Relaxed structures from a DFT study of these cases:
- the reaction Ga(HCOO)* + Cl* + HCOOH(g) → Ga(HCOO)2* + HCl(g) at a top Ga atom (originally bonded to 3 N and 2 Cl) on GaN(0001), with three Cl for every four top Ga atoms
- a top Ga atom (originally bonded to 3 N and 2 Cl) carrying 1 HCOO (the surface has 1 Cl fewer) on GaN(0001), with three Cl for every four top Ga atoms
- a top Ga atom (originally bonded to 3 N and 2 Cl) carrying 2 HCOO (the surface has 2 Cl fewer) on GaN(0001), with three Cl for every four top Ga atoms

They can include metastable forms and reference structures, such as a clean host or a free molecule. Learned potentials proposed many of the starting structures, and made any amorphous part.

A slab (C2Cl7Ga48H11N48O4), relaxed in r2SCAN+rVV10 with the first 57 atoms held:
120
Lattice="11.0056 0 0 -5.5028 9.5311 0 0 0 32.5" pbc="T T F"
H 1.829 0.009 6
H -0.906 1.589 6
H 1.829 3.167 6
H 7.332 3.187 6
H 4.597 4.766 6
H 7.332 6.345 6
H 1.829 6.364 6
H -0.906 7.943 6
H 1.829 9.522 6
N 7.339 0.003 7.02
N 4.586 1.589 6.954
N 10.085 1.589 7.02
N 1.836 3.18 7.02
N 7.339 3.174 7.02
N -0.917 4.766 6.954
N 4.582 4.766 7.02
N -3.667 6.357 7.02
N 1.836 6.351 7.02
N -0.921 7.943 7.02
N 4.586 7.943 6.954
N -3.667 9.528 7.02
Ga 3.708 0.068 7.603
Ga 0.917 1.589 7.639
Ga 6.341 1.589 7.603
Ga 3.708 3.109 7.603
Ga -1.795 3.245 7.603
Ga 0.838 4.766 7.603
Ga 6.42 4.766 7.639
Ga -1.795 6.286 7.603
Ga 3.708 6.422 7.603
Ga 0.917 7.943 7.639
Ga 6.341 7.943 7.603
Ga 3.708 9.463 7.603
N 3.668 0 9.56
N 9.171 0 9.56
N 0.917 1.589 9.56
N 6.42 1.589 9.56
N -1.834 3.177 9.56
N 3.668 3.177 9.56
N 0.917 4.766 9.56
N 6.42 4.766 9.56
N -1.834 6.354 9.56
N 3.668 6.354 9.56
N -4.586 7.943 9.56
N 0.917 7.943 9.56
Ga 1.834 0 10.198
Ga 7.337 0 10.198
Ga -0.917 1.589 10.198
Ga 4.586 1.589 10.198
Ga 1.834 3.177 10.198
Ga 7.337 3.177 10.198
Ga -0.917 4.766 10.198
Ga 4.586 4.766 10.198
Ga -3.669 6.354 10.198
Ga 1.834 6.354 10.198
Ga -0.917 7.943 10.198
Ga 4.586 7.943 10.198
N 1.832 0.014 12.135
N 4.596 1.596 12.124
N 1.835 3.163 12.136
N 7.329 3.197 12.141
N -0.9 4.747 12.14
N -3.659 6.365 12.141
N -0.904 7.943 12.134
N 4.575 7.951 12.14
N 1.821 9.514 12.14
N 10.065 1.579 12.154
N 4.6 4.772 12.155
N 1.826 6.343 12.155
Ga -1.809 6.346 12.736
Ga 6.411 7.955 12.745
Ga 3.697 0.03 12.804
Ga 0.9 1.596 12.762
Ga 6.406 1.585 12.846
Ga 3.675 3.144 12.836
Ga 9.154 3.177 12.783
Ga 0.936 4.738 12.813
Ga 6.437 4.783 12.772
Ga 3.661 6.364 12.769
Ga 0.917 7.938 12.808
Ga 3.631 9.521 12.818
N 0.88 1.578 14.737
N 6.558 1.599 14.698
N -1.83 3.193 14.75
N 3.618 3.27 14.715
N -1.799 6.298 14.678
N 3.663 6.397 14.736
N 6.391 7.954 14.697
N -1.867 9.465 14.691
N 0.924 4.723 14.776
N 6.453 4.844 14.813
N 0.892 7.909 14.792
N 3.639 9.492 14.784
Ga 1.876 0.011 15.126
Ga 4.562 4.759 15.101
Ga -0.975 7.965 15.226
Ga 10.045 1.563 15.287
Ga 7.303 3.151 15.287
Ga -0.889 4.747 15.309
Ga -3.599 6.46 15.316
Ga 7.243 0.041 15.429
Ga 1.906 3.123 15.417
Ga 1.834 6.323 15.398
Ga 4.584 7.945 15.393
O 9.679 1.753 17.155
O -1.187 4.58 17.209
Cl -2.668 7.531 17.233
Cl 1.897 2.559 17.548
Cl 4.939 7.745 17.542
Cl 6.826 3.507 17.632
Cl 1.959 6.052 17.553
Cl 1.512 9.498 17.604
C 10.071 1.396 18.288
C -1.069 5.169 18.312
H -0.132 0.671 18.417
H -0.444 6.056 18.419
O 9.54 1.846 19.345
Ga 8.259 3.215 19.343
O -1.644 4.75 19.358
Cl 7.118 3.106 21.103

A slab (C2Cl7Ga48H11N48O4), relaxed in r2SCAN+rVV10 with the first 57 atoms held:
120
Lattice="11.0056 0 0 -5.5028 9.5311 0 0 0 32.5" pbc="T T F"
H 1.829 0.009 6
H -0.906 1.589 6
H 1.829 3.167 6
H 7.332 3.187 6
H 4.597 4.766 6
H 7.332 6.345 6
H 1.829 6.364 6
H -0.906 7.943 6
H 1.829 9.522 6
N 7.339 0.003 7.02
N 4.586 1.589 6.954
N 10.085 1.589 7.02
N 1.836 3.18 7.02
N 7.339 3.174 7.02
N -0.917 4.766 6.954
N 4.582 4.766 7.02
N -3.667 6.357 7.02
N 1.836 6.351 7.02
N -0.921 7.943 7.02
N 4.586 7.943 6.954
N -3.667 9.528 7.02
Ga 3.708 0.068 7.603
Ga 0.917 1.589 7.639
Ga 6.341 1.589 7.603
Ga 3.708 3.109 7.603
Ga -1.795 3.245 7.603
Ga 0.838 4.766 7.603
Ga 6.42 4.766 7.639
Ga -1.795 6.286 7.603
Ga 3.708 6.422 7.603
Ga 0.917 7.943 7.639
Ga 6.341 7.943 7.603
Ga 3.708 9.463 7.603
N 3.668 0 9.56
N 9.171 0 9.56
N 0.917 1.589 9.56
N 6.42 1.589 9.56
N -1.834 3.177 9.56
N 3.668 3.177 9.56
N 0.917 4.766 9.56
N 6.42 4.766 9.56
N -1.834 6.354 9.56
N 3.668 6.354 9.56
N -4.586 7.943 9.56
N 0.917 7.943 9.56
Ga 1.834 0 10.198
Ga 7.337 0 10.198
Ga -0.917 1.589 10.198
Ga 4.586 1.589 10.198
Ga 1.834 3.177 10.198
Ga 7.337 3.177 10.198
Ga -0.917 4.766 10.198
Ga 4.586 4.766 10.198
Ga -3.669 6.354 10.198
Ga 1.834 6.354 10.198
Ga -0.917 7.943 10.198
Ga 4.586 7.943 10.198
N 1.833 0.008 12.126
N 4.591 1.586 12.121
N 10.059 1.59 12.141
N 1.83 3.163 12.124
N 7.325 3.187 12.141
N -0.906 4.769 12.146
N 4.581 4.772 12.131
N -0.898 7.928 12.141
N 4.613 7.963 12.146
N 1.835 6.346 12.159
N -3.661 6.369 12.162
N 1.816 9.504 12.161
Ga 0.904 1.585 12.735
Ga 6.407 4.778 12.741
Ga 3.682 6.381 12.746
Ga 3.688 0.01 12.817
Ga 6.386 1.584 12.839
Ga 3.672 3.141 12.813
Ga -1.846 3.197 12.766
Ga 0.932 4.736 12.798
Ga -1.816 6.359 12.803
Ga 0.906 7.915 12.829
Ga -4.557 7.973 12.822
Ga 3.65 9.521 12.78
N 0.86 1.585 14.67
N 6.529 1.593 14.727
N -1.837 3.218 14.735
N 3.615 3.259 14.688
N 6.379 4.794 14.727
N 3.709 6.446 14.69
N -1.857 9.424 14.66
N 0.925 4.715 14.759
N -1.819 6.307 14.765
N -4.543 7.977 14.829
N 3.665 9.507 14.755
N 0.925 7.871 14.869
Ga 4.499 4.769 15.137
Ga 10.054 1.596 15.233
Ga 7.296 3.177 15.201
Ga 7.293 0.016 15.255
Ga 1.955 0.112 15.316
Ga 1.902 3.093 15.341
Ga -3.645 6.353 15.298
Ga -0.883 4.759 15.387
Ga 1.904 6.261 15.367
Ga -0.976 7.988 15.408
Ga 4.628 7.976 15.411
O 9.538 1.657 17.106
O 7.244 5.769 17.224
Cl 2.17 1.64 17.254
O 7.253 3.506 17.313
Cl 2.713 5.341 17.311
Cl -1.522 8.002 17.541
Cl -0.695 4.656 17.593
Cl 4.815 8.084 17.597
Cl 6.925 0.052 17.694
C 7.269 4.714 17.844
C 9.936 1.78 18.286
H -0.013 1.71 18.545
Ga 7.33 2.003 18.592
H 7.267 4.743 18.938
O 9.099 1.972 19.226
Cl 5.983 2.548 20.122

A slab (C2Cl7Ga48H11N48O4), relaxed in r2SCAN+rVV10 with the first 57 atoms held:
120
Lattice="11.0056 0 0 -5.5028 9.5311 0 0 0 32.5" pbc="T T F"
H 1.829 0.009 6
H -0.906 1.589 6
H 1.829 3.167 6
H 7.332 3.187 6
H 4.597 4.766 6
H 7.332 6.345 6
H 1.829 6.364 6
H -0.906 7.943 6
H 1.829 9.522 6
N 7.339 0.003 7.02
N 4.586 1.589 6.954
N 10.085 1.589 7.02
N 1.836 3.18 7.02
N 7.339 3.174 7.02
N -0.917 4.766 6.954
N 4.582 4.766 7.02
N -3.667 6.357 7.02
N 1.836 6.351 7.02
N -0.921 7.943 7.02
N 4.586 7.943 6.954
N -3.667 9.528 7.02
Ga 3.708 0.068 7.603
Ga 0.917 1.589 7.639
Ga 6.341 1.589 7.603
Ga 3.708 3.109 7.603
Ga -1.795 3.245 7.603
Ga 0.838 4.766 7.603
Ga 6.42 4.766 7.639
Ga -1.795 6.286 7.603
Ga 3.708 6.422 7.603
Ga 0.917 7.943 7.639
Ga 6.341 7.943 7.603
Ga 3.708 9.463 7.603
N 3.668 0 9.56
N 9.171 0 9.56
N 0.917 1.589 9.56
N 6.42 1.589 9.56
N -1.834 3.177 9.56
N 3.668 3.177 9.56
N 0.917 4.766 9.56
N 6.42 4.766 9.56
N -1.834 6.354 9.56
N 3.668 6.354 9.56
N -4.586 7.943 9.56
N 0.917 7.943 9.56
Ga 1.834 0 10.198
Ga 7.337 0 10.198
Ga -0.917 1.589 10.198
Ga 4.586 1.589 10.198
Ga 1.834 3.177 10.198
Ga 7.337 3.177 10.198
Ga -0.917 4.766 10.198
Ga 4.586 4.766 10.198
Ga -3.669 6.354 10.198
Ga 1.834 6.354 10.198
Ga -0.917 7.943 10.198
Ga 4.586 7.943 10.198
N 1.828 0.015 12.142
N 4.594 1.576 12.114
N 1.828 3.164 12.128
N 7.324 3.193 12.144
N -0.929 4.76 12.138
N 4.597 4.768 12.13
N 1.842 6.345 12.14
N 4.604 7.961 12.139
N 1.83 9.512 12.143
N 10.075 1.593 12.158
N -3.676 6.368 12.162
N -0.903 7.931 12.157
Ga 0.909 4.75 12.745
Ga 3.694 6.369 12.738
Ga 3.671 0.03 12.828
Ga 0.91 1.589 12.787
Ga 6.397 1.585 12.834
Ga 3.69 3.142 12.788
Ga 9.146 3.182 12.799
Ga 6.415 4.776 12.797
Ga -1.843 6.343 12.781
Ga 0.935 7.927 12.771
Ga -4.574 7.972 12.834
Ga 3.657 9.526 12.792
N 6.53 1.581 14.695
N 3.643 3.228 14.656
N 0.882 4.76 14.688
N 3.701 6.416 14.675
N -1.885 9.438 14.702
N 0.898 1.621 14.774
N -1.853 3.209 14.767
N 6.387 4.8 14.798
N -1.84 6.311 14.76
N 0.953 7.875 14.824
N -4.591 7.984 14.797
N 3.67 9.518 14.753
Ga -0.939 7.957 15.098
Ga 1.903 3.198 15.203
Ga 4.502 4.746 15.195
Ga 7.305 0.04 15.291
Ga 10.059 1.602 15.297
Ga 7.267 3.153 15.294
Ga 1.907 6.251 15.284
Ga 1.91 0.051 15.419
Ga -0.913 4.755 15.395
Ga -3.678 6.395 15.42
Ga 4.597 7.964 15.413
O 9.589 1.463 17.145
O 7.234 2.974 17.229
Cl 2.797 4.866 17.156
Cl 2.023 0.517 17.562
Cl -0.589 4.719 17.561
Cl -3.57 6.385 17.59
Cl 4.334 7.872 17.575
Cl 1.173 9.303 17.618
H 5.814 4.159 18.117
C 6.474 3.287 18.172
C 9.994 1.692 18.305
H 0.015 2.003 18.498
Ga 7.453 1.025 19.321
O 9.249 1.549 19.32
O 6.439 2.623 19.25
Cl 1.546 9.526 21.109

A slab (C2Cl7Ga48H11N48O4), relaxed in r2SCAN+rVV10 with the first 57 atoms held:
120
Lattice="11.0056 0 0 -5.5028 9.5311 0 0 0 32.5" pbc="T T F"
H 1.829 0.009 6
H -0.906 1.589 6
H 1.829 3.167 6
H 7.332 3.187 6
H 4.597 4.766 6
H 7.332 6.345 6
H 1.829 6.364 6
H -0.906 7.943 6
H 1.829 9.522 6
N 7.339 0.003 7.02
N 4.586 1.589 6.954
N 10.085 1.589 7.02
N 1.836 3.18 7.02
N 7.339 3.174 7.02
N -0.917 4.766 6.954
N 4.582 4.766 7.02
N -3.667 6.357 7.02
N 1.836 6.351 7.02
N -0.921 7.943 7.02
N 4.586 7.943 6.954
N -3.667 9.528 7.02
Ga 3.708 0.068 7.603
Ga 0.917 1.589 7.639
Ga 6.341 1.589 7.603
Ga 3.708 3.109 7.603
Ga -1.795 3.245 7.603
Ga 0.838 4.766 7.603
Ga 6.42 4.766 7.639
Ga -1.795 6.286 7.603
Ga 3.708 6.422 7.603
Ga 0.917 7.943 7.639
Ga 6.341 7.943 7.603
Ga 3.708 9.463 7.603
N 3.668 0 9.56
N 9.171 0 9.56
N 0.917 1.589 9.56
N 6.42 1.589 9.56
N -1.834 3.177 9.56
N 3.668 3.177 9.56
N 0.917 4.766 9.56
N 6.42 4.766 9.56
N -1.834 6.354 9.56
N 3.668 6.354 9.56
N -4.586 7.943 9.56
N 0.917 7.943 9.56
Ga 1.834 0 10.198
Ga 7.337 0 10.198
Ga -0.917 1.589 10.198
Ga 4.586 1.589 10.198
Ga 1.834 3.177 10.198
Ga 7.337 3.177 10.198
Ga -0.917 4.766 10.198
Ga 4.586 4.766 10.198
Ga -3.669 6.354 10.198
Ga 1.834 6.354 10.198
Ga -0.917 7.943 10.198
Ga 4.586 7.943 10.198
N 1.826 0.003 12.149
N 4.591 1.572 12.123
N 1.835 3.148 12.122
N 7.342 3.194 12.143
N -0.921 4.758 12.142
N 4.589 4.772 12.146
N 1.83 6.347 12.136
N 7.325 6.371 12.142
N -0.91 7.946 12.131
N 1.844 9.529 12.13
N 10.083 1.595 12.177
N 4.586 7.946 12.159
Ga 0.931 4.73 12.739
Ga -1.842 6.363 12.737
Ga 0.923 7.953 12.736
Ga 0.926 1.581 12.814
Ga 6.399 1.592 12.821
Ga 3.677 3.131 12.804
Ga 9.161 3.186 12.815
Ga 6.429 4.776 12.762
Ga 3.657 6.363 12.767
Ga -4.585 7.961 12.835
Ga 3.662 9.528 12.807
Ga 3.67 0.02 12.855
N 6.565 1.608 14.675
N 3.635 3.217 14.677
N 0.921 4.723 14.668
N -1.857 6.335 14.679
N 0.939 7.951 14.707
N -1.898 9.411 14.732
N 0.922 1.589 14.787
N -1.815 3.236 14.847
N 6.408 4.795 14.754
N 3.612 6.374 14.769
N 6.38 7.933 14.798
N 3.687 9.51 14.787
Ga 4.536 4.728 15.063
Ga -0.923 7.944 15.174
Ga 7.31 0.056 15.264
Ga -0.907 1.593 15.317
Ga 7.282 3.167 15.308
Ga -0.868 4.841 15.277
Ga 1.755 6.318 15.281
Ga 1.89 0.001 15.431
Ga 1.92 3.153 15.363
Ga -3.665 6.377 15.389
Ga 4.573 7.925 15.448
Cl 0.058 6.242 17.133
O 9.696 1.477 17.19
O 7.237 2.911 17.232
Cl 2.08 3.583 17.522
Cl -3.375 6.072 17.536
Cl 1.868 0.031 17.611
Cl 4.285 7.584 17.592
Cl 1.29 9.323 17.606
H 5.746 3.991 18.138
C 6.484 3.185 18.192
C -0.877 1.676 18.345
H 0.15 2.007 18.519
Ga 7.599 0.979 19.337
O 6.542 2.55 19.287
O 9.395 1.516 19.367
Cl 1.706 9.428 21.096

A slab (C2Cl7Ga48H11N48O4), relaxed in r2SCAN+rVV10 with the first 57 atoms held:
120
Lattice="11.0056 0 0 -5.5028 9.5311 0 0 0 32.5" pbc="T T F"
H 1.829 0.009 6
H -0.906 1.589 6
H 1.829 3.167 6
H 7.332 3.187 6
H 4.597 4.766 6
H 7.332 6.345 6
H 1.829 6.364 6
H -0.906 7.943 6
H 1.829 9.522 6
N 7.339 0.003 7.02
N 4.586 1.589 6.954
N 10.085 1.589 7.02
N 1.836 3.18 7.02
N 7.339 3.174 7.02
N -0.917 4.766 6.954
N 4.582 4.766 7.02
N -3.667 6.357 7.02
N 1.836 6.351 7.02
N -0.921 7.943 7.02
N 4.586 7.943 6.954
N -3.667 9.528 7.02
Ga 3.708 0.068 7.603
Ga 0.917 1.589 7.639
Ga 6.341 1.589 7.603
Ga 3.708 3.109 7.603
Ga -1.795 3.245 7.603
Ga 0.838 4.766 7.603
Ga 6.42 4.766 7.639
Ga -1.795 6.286 7.603
Ga 3.708 6.422 7.603
Ga 0.917 7.943 7.639
Ga 6.341 7.943 7.603
Ga 3.708 9.463 7.603
N 3.668 0 9.56
N 9.171 0 9.56
N 0.917 1.589 9.56
N 6.42 1.589 9.56
N -1.834 3.177 9.56
N 3.668 3.177 9.56
N 0.917 4.766 9.56
N 6.42 4.766 9.56
N -1.834 6.354 9.56
N 3.668 6.354 9.56
N -4.586 7.943 9.56
N 0.917 7.943 9.56
Ga 1.834 0 10.198
Ga 7.337 0 10.198
Ga -0.917 1.589 10.198
Ga 4.586 1.589 10.198
Ga 1.834 3.177 10.198
Ga 7.337 3.177 10.198
Ga -0.917 4.766 10.198
Ga 4.586 4.766 10.198
Ga -3.669 6.354 10.198
Ga 1.834 6.354 10.198
Ga -0.917 7.943 10.198
Ga 4.586 7.943 10.198
N 1.818 0 12.149
N 7.347 0.003 12.139
N 4.584 1.584 12.126
N 1.832 3.145 12.122
N 7.333 3.188 12.146
N -0.909 4.768 12.135
N 4.585 4.778 12.136
N 1.839 6.342 12.146
N -3.672 6.367 12.142
N -0.905 7.947 12.133
N 10.085 1.592 12.158
N 4.579 7.942 12.167
Ga -1.835 6.36 12.741
Ga 0.933 7.946 12.734
Ga 3.667 0.026 12.827
Ga 9.174 0.005 12.814
Ga 0.915 1.584 12.814
Ga 6.384 1.583 12.821
Ga -1.83 3.188 12.766
Ga 3.675 3.157 12.829
Ga 0.94 4.726 12.754
Ga 6.408 4.782 12.755
Ga 3.665 6.349 12.817
Ga 6.413 7.948 12.82
N 6.52 1.592 14.716
N 3.624 3.263 14.678
N 0.925 4.707 14.693
N 6.419 4.791 14.728
N -1.831 6.338 14.698
N 0.946 7.951 14.709
N -1.899 9.419 14.707
N 9.195 0.005 14.791
N 0.895 1.569 14.787
N -1.809 3.245 14.754
N 3.627 6.369 14.81
N 6.381 7.908 14.793
Ga 7.317 3.171 15.113
Ga -0.912 7.959 15.143
Ga 7.327 0.043 15.255
Ga 4.562 4.708 15.282
Ga -0.864 4.82 15.284
Ga 1.769 6.311 15.301
Ga -3.639 9.508 15.312
Ga -0.931 1.621 15.425
Ga 1.924 3.121 15.365
Ga -3.653 6.352 15.378
Ga 4.565 7.936 15.454
O 4.663 4.857 17.219
Cl 0.224 6.225 17.176
O -3.763 9.496 17.256
Cl 9.723 2.064 17.542
O 5.495 2.824 17.48
Cl -3.298 6.01 17.521
O 3.893 0.298 17.621
Cl 1.986 3.217 17.586
Cl 4.402 7.929 17.62
Cl 1.529 9.473 17.696
C 4.95 3.894 17.941
C 2.675 0.28 18.012
Ga 5.352 1.179 18.366
H 4.756 3.971 19.016
H 2.442 0.51 19.056
Cl 5.148 1.438 20.46

A slab (C2Cl7Ga48H11N48O4), relaxed in r2SCAN+rVV10 with the first 57 atoms held:
120
Lattice="11.0056 0 0 -5.5028 9.5311 0 0 0 32.5" pbc="T T F"
H 1.829 0.009 6
H -0.906 1.589 6
H 1.829 3.167 6
H 7.332 3.187 6
H 4.597 4.766 6
H 7.332 6.345 6
H 1.829 6.364 6
H -0.906 7.943 6
H 1.829 9.522 6
N 7.339 0.003 7.02
N 4.586 1.589 6.954
N 10.085 1.589 7.02
N 1.836 3.18 7.02
N 7.339 3.174 7.02
N -0.917 4.766 6.954
N 4.582 4.766 7.02
N -3.667 6.357 7.02
N 1.836 6.351 7.02
N -0.921 7.943 7.02
N 4.586 7.943 6.954
N -3.667 9.528 7.02
Ga 3.708 0.068 7.603
Ga 0.917 1.589 7.639
Ga 6.341 1.589 7.603
Ga 3.708 3.109 7.603
Ga -1.795 3.245 7.603
Ga 0.838 4.766 7.603
Ga 6.42 4.766 7.639
Ga -1.795 6.286 7.603
Ga 3.708 6.422 7.603
Ga 0.917 7.943 7.639
Ga 6.341 7.943 7.603
Ga 3.708 9.463 7.603
N 3.668 0 9.56
N 9.171 0 9.56
N 0.917 1.589 9.56
N 6.42 1.589 9.56
N -1.834 3.177 9.56
N 3.668 3.177 9.56
N 0.917 4.766 9.56
N 6.42 4.766 9.56
N -1.834 6.354 9.56
N 3.668 6.354 9.56
N -4.586 7.943 9.56
N 0.917 7.943 9.56
Ga 1.834 0 10.198
Ga 7.337 0 10.198
Ga -0.917 1.589 10.198
Ga 4.586 1.589 10.198
Ga 1.834 3.177 10.198
Ga 7.337 3.177 10.198
Ga -0.917 4.766 10.198
Ga 4.586 4.766 10.198
Ga -3.669 6.354 10.198
Ga 1.834 6.354 10.198
Ga -0.917 7.943 10.198
Ga 4.586 7.943 10.198
N 4.588 1.597 12.122
N 10.084 1.585 12.149
N 1.822 3.155 12.139
N 7.33 3.183 12.134
N -0.909 4.773 12.145
N 4.581 4.779 12.133
N -3.659 6.362 12.145
N -0.9 7.963 12.129
N -3.69 9.526 12.146
N 1.846 9.526 12.136
N 1.836 6.334 12.154
N 4.585 7.933 12.166
Ga -1.836 3.179 12.746
Ga 6.406 4.775 12.739
Ga -1.817 6.381 12.741
Ga 3.665 0.044 12.807
Ga 0.908 1.579 12.8
Ga 6.393 1.575 12.825
Ga 3.677 3.163 12.828
Ga 0.929 4.737 12.796
Ga 3.663 6.346 12.829
Ga 0.939 7.941 12.752
Ga 6.417 7.934 12.815
Ga 3.672 9.526 12.814
N 6.541 1.572 14.709
N -1.823 3.218 14.713
N 3.605 3.279 14.684
N 6.416 4.781 14.699
N -1.784 6.404 14.71
N 0.95 7.939 14.713
N -1.908 9.494 14.687
N 0.886 1.556 14.783
N 0.882 4.721 14.781
N 3.637 6.363 14.808
N 6.408 7.874 14.805
N 3.71 9.514 14.773
Ga 7.311 3.159 15.109
Ga -0.885 8.068 15.136
Ga 7.347 0.023 15.294
Ga 1.893 3.121 15.309
Ga 4.568 4.711 15.298
Ga -0.949 4.799 15.272
Ga -3.614 6.308 15.348
Ga -3.646 9.496 15.285
Ga 10.056 1.602 15.407
Ga 1.795 6.327 15.397
Ga 4.576 7.923 15.459
O 4.807 4.856 17.219
O 1.843 9.497 17.228
O 5.126 0.022 17.345
Cl -2.859 5.338 17.288
Cl 9.808 2.035 17.53
O 5.048 2.669 17.508
Cl 1.018 6.302 17.473
Cl 2.086 2.938 17.629
Cl 4.605 7.927 17.623
Cl -3.346 9.225 17.589
C 6.289 0.102 17.87
Ga 3.787 1.275 18.042
C 4.912 3.851 17.954
H 6.369 0.304 18.945
H 4.895 4.022 19.038
Cl 3.939 1.266 20.182

A slab (C2Cl7Ga48H11N48O4), relaxed in r2SCAN+rVV10 with the first 57 atoms held:
120
Lattice="11.0056 0 0 -5.5028 9.5311 0 0 0 32.5" pbc="T T F"
H 1.829 0.009 6
H -0.906 1.589 6
H 1.829 3.167 6
H 7.332 3.187 6
H 4.597 4.766 6
H 7.332 6.345 6
H 1.829 6.364 6
H -0.906 7.943 6
H 1.829 9.522 6
N 7.339 0.003 7.02
N 4.586 1.589 6.954
N 10.085 1.589 7.02
N 1.836 3.18 7.02
N 7.339 3.174 7.02
N -0.917 4.766 6.954
N 4.582 4.766 7.02
N -3.667 6.357 7.02
N 1.836 6.351 7.02
N -0.921 7.943 7.02
N 4.586 7.943 6.954
N -3.667 9.528 7.02
Ga 3.708 0.068 7.603
Ga 0.917 1.589 7.639
Ga 6.341 1.589 7.603
Ga 3.708 3.109 7.603
Ga -1.795 3.245 7.603
Ga 0.838 4.766 7.603
Ga 6.42 4.766 7.639
Ga -1.795 6.286 7.603
Ga 3.708 6.422 7.603
Ga 0.917 7.943 7.639
Ga 6.341 7.943 7.603
Ga 3.708 9.463 7.603
N 3.668 0 9.56
N 9.171 0 9.56
N 0.917 1.589 9.56
N 6.42 1.589 9.56
N -1.834 3.177 9.56
N 3.668 3.177 9.56
N 0.917 4.766 9.56
N 6.42 4.766 9.56
N -1.834 6.354 9.56
N 3.668 6.354 9.56
N -4.586 7.943 9.56
N 0.917 7.943 9.56
Ga 1.834 0 10.198
Ga 7.337 0 10.198
Ga -0.917 1.589 10.198
Ga 4.586 1.589 10.198
Ga 1.834 3.177 10.198
Ga 7.337 3.177 10.198
Ga -0.917 4.766 10.198
Ga 4.586 4.766 10.198
Ga -3.669 6.354 10.198
Ga 1.834 6.354 10.198
Ga -0.917 7.943 10.198
Ga 4.586 7.943 10.198
N 4.588 1.595 12.122
N 10.083 1.586 12.15
N 1.824 3.152 12.136
N 7.329 3.184 12.135
N -0.909 4.774 12.146
N 4.582 4.779 12.133
N -3.66 6.363 12.146
N -0.902 7.961 12.131
N -3.69 9.526 12.147
N 1.846 9.527 12.135
N 1.837 6.336 12.152
N 4.584 7.934 12.166
Ga 9.168 3.18 12.745
Ga 6.406 4.776 12.742
Ga -1.819 6.381 12.747
Ga 3.665 0.043 12.81
Ga 0.907 1.578 12.8
Ga 6.393 1.575 12.825
Ga 3.679 3.162 12.827
Ga 0.934 4.736 12.785
Ga 3.663 6.347 12.828
Ga 0.937 7.942 12.75
Ga 6.416 7.934 12.817
Ga 3.671 9.526 12.815
N 6.543 1.574 14.709
N -1.822 3.222 14.717
N 3.61 3.273 14.683
N 6.415 4.782 14.702
N -1.787 6.399 14.722
N 0.949 7.941 14.71
N -1.91 9.488 14.689
N 0.884 1.557 14.783
N 0.895 4.719 14.764
N 3.636 6.363 14.808
N 6.405 7.874 14.805
N 3.708 9.516 14.774
Ga 7.309 3.162 15.11
Ga -0.886 8.064 15.147
Ga -0.929 4.8 15.247
Ga 7.345 0.023 15.295
Ga 1.898 3.118 15.304
Ga 4.566 4.71 15.297
Ga -3.649 9.495 15.286
Ga 10.054 1.604 15.409
Ga -3.621 6.311 15.367
Ga 1.793 6.329 15.388
Ga 4.574 7.924 15.458
O 4.777 4.858 17.219
O 1.828 9.491 17.228
O 5.111 0.024 17.346
Cl -2.962 5.431 17.343
Cl 0.935 6.295 17.442
Cl 9.782 2.049 17.528
O 5.038 2.674 17.513
Cl 2.071 2.949 17.625
Cl 4.581 7.931 17.623
Cl -3.364 9.239 17.591
C 6.275 0.103 17.869
Ga 3.775 1.281 18.044
C 4.891 3.857 17.956
H 6.356 0.309 18.943
H 4.87 4.029 19.039
Cl 3.923 1.273 20.184
